Computed values

Calculations on Mg4AlSb (R-3m) with SevenNet-0 (machine-learned potential) yield a mean atomic volume of 26 Å³/atom.